DFT results

hexagonal K$_6$Na$_3$GaP$_4$ (space group P6$_3$/mmc)
functional: HSE
calculated minimum vertical gap between the valence and conduction bands: 1.74 eV
calculated E$_g$ (with SOC): 1.71 eV

monoclinic TlSc(SeO$_4$)$_2$ (space group C2/m)
functional: r²SCAN+SOC
valence-band spin-splitting energy: 0.00 meV
valence-band spin-splitting constant: 0.00 eV Å
conduction band spin-splitting energy: 0.00 meV
linear spin-splitting coefficient of the conduction band: 0.00 eV Å

trigonal KZnInF$_6$ (space group P$\bar{3}$1c)
functional: r²SCAN
energy offset between the first and second valence bands: 0.00 eV

orthorhombic CaYGa (space group Pnma)
functional: r²SCAN
formation energy: -0.5 eV/atom

orthorhombic HfTi$_3$N$_2$ (space group Amm2)
functional: r²SCAN
DOS(E$_F$) (with SOC): 0.46 per eV per atom
cohesive energy with SOC: 6.33 eV/atom

hexagonal LaFe$_5$ (space group P6/mmm)
functional: r²SCAN
saturation magnetisation μ_0M_s: 1.50 T
spin polarization at E$_F$: -64 %

orthorhombic SrNbO$_3$ (space group Pnma)
functional: r²SCAN
wavelength of the dip in reflectivity: 500 nm
minimum reflectance of the dip: 0.0 %

trigonal CrSeS (space group P$\bar{3}$m1)
functional: r²SCAN+rVV10 shifted to the HSE06 gap
calculated absorption onset relative to the band gap: 0.18 eV
threshold energy for direct absorption of 10 per micrometer: 0.82 eV
direct absorption coefficient at 589 nm: 25 per μm
ideal solar cell efficiency for a 0.5 μm thick absorber with direct absorption only: 16.5 %

triclinic C$_{14}$H$_8$Mn$_2$N$_{12}$W (space group P$\bar{1}$)
functional: r²SCAN+rVV10 shifted to the HSE06 gap
threshold energy for direct absorption of 1 per micrometer: 3.24 eV
calculated absorption onset relative to the band gap: 0.16 eV
threshold energy for direct absorption of 10 per micrometer: 4.07 eV
direct absorption coefficient at 589 nm: 0.00 per μm
ideal solar cell efficiency for a 0.5 μm thick absorber with direct absorption only: 2.4 %

χ-phase Ti$_5$Re$_{24}$
functional: r²SCAN
L* (CIELAB colour): 83
CIE a*: 0.00
b*: 4
metric chroma C*$_{ab}$: 4

L12 NbZn$_3$
functional: r²SCAN
imaginary part of the interband dielectric function at 0.5 eV: 13
imaginary part of the interband dielectric function at 0.75 eV: 18
imaginary part of the interband dielectric function at 1 eV: 23
imaginary part of the interband dielectric function at 1.25 eV: 17
imaginary part of the interband dielectric function at 1.5 eV: 14
imaginary part of the interband dielectric function at 2 eV: 9.4

orthorhombic MoAl$_2$ (space group Cmcm)
functional: r²SCAN
Mo 4d partial density of states at the Fermi level per eV per Mo atom: 0.69
Al 3p partial density of states at the Fermi level per eV per Al atom: 0.053

monoclinic La$_6$CoIn (space group C2/m)
functional: r²SCAN
imaginary part of the interband dielectric function at 0.5 eV: 102
imaginary part of the interband dielectric function at 0.75 eV: 67
imaginary part of the interband dielectric function at 1 eV: 44
imaginary part of the interband dielectric function at 1.25 eV: 32
imaginary part of the interband dielectric function at 1.5 eV: 28
imaginary part of the interband dielectric function at 2 eV: 19

NiTa2O6 (space group Pbcn)
functional: r²SCAN+U
C$_{11}$: 249 GPa
C$_{12}$: 131 GPa
C$_{13}$: 132 GPa
C$_{22}$: 256 GPa
C$_{23}$: 106 GPa
C$_{33}$: 312 GPa

rhombohedral VMo$_6$ (space group R$\bar{3}$m)
functional: r²SCAN
volume: 15 Å³ per atom

cubic RhIrAl$_2$ (space group Fm$\bar{3}$m)
functional: r²SCAN
DOS(E$_F$) (with SOC): 0.30 per eV per atom
cohesive energy with SOC: 5.80 eV/atom

KHgIBr2 (space group P21/m)
functional: r²SCAN+rVV10
EFG tensor eigenvalue V$_{zz}$ for K: 0.45 ×10²¹ V/m²
asymmetry parameter of the electric field gradient at K: 0.85
K quadrupolar coupling constant C$_Q$ (absolute value): 0.662 MHz
highest zero-field quadrupole resonance frequency of the K nuclei: 0.369 MHz
EFG tensor eigenvalue V$_{zz}$ for I: 61.4 ×10²¹ V/m²
asymmetry parameter of the electric field gradient at I: 0.11

rhombohedral CdGe$_3$Br$_8$ (space group R$\bar{3}$m)
functional: r²SCAN+rVV10
occupied Br 4p band center relative to the valence band maximum: -2.32 eV

orthorhombic BaNi$_2$Rh (space group Pmmn)
functional: r²SCAN
abs. cross section per particle volume (small sphere in water, 400–700 nm): 16 μm²/μm³
abs. cross section per particle volume (small sphere in water, 700–1350 nm): 3.8 μm²/μm³

triclinic NaCuH$_3$ (space group P$\bar{1}$)
functional: r²SCAN shifted to the HSE06 gap
index of refraction at 589 nm along a principal axis tilted 39° from b: 1.86
n (λ = 589 nm, E at 47° to c): 1.92
n(589 nm) at 7° from the a axis: 2.45

orthorhombic ScMo$_3$ (space group Immm)
functional: r²SCAN
R(450 nm): 58 %
R(550 nm): 63 %
R(633 nm): 64 %
R(650 nm): 64 %

NaCr3Se3 (space group P63/m)
functional: r²SCAN shifted to the HSE06 gap
calculated absorption onset relative to the band gap: 0.01 eV
threshold energy for direct absorption of 10 per micrometer: 1.72 eV
direct absorption coefficient at 589 nm: 15 per μm
ideal solar cell efficiency for a 0.5 μm thick absorber with direct absorption only: 31.2 %

LaMg2 (space group P63/mmc)
functional: r²SCAN
shortest Mg–Mg distance: 3.07 Å
shortest La–Mg bond length: 3.61 Å

monoclinic Tl$_2$IrBr$_2$Cl$_4$ (space group C2/m)
functional: r²SCAN+rVV10
EFG tensor eigenvalue V$_{zz}$ for Cl: 18.7 ×10²¹ V/m²
asymmetry parameter of the electric field gradient at Cl: 0.06
Cl quadrupolar coupling constant C$_Q$ (absolute value): 36.9 MHz
highest zero-field quadrupole resonance frequency of the Cl nuclei: 18.5 MHz